First-principles data

We ran LDA on a two-dimensional crystal of HfSTe (two layers, parallel, S over Te) and found that its work function Φ is 5.51 eV. When a two-dimensional crystal of tantalum(IV) selenide (TaSe2) (two layers, turned 180°, Se over Ta) is calculated with MS2, the work function Φ is 5.55 eV.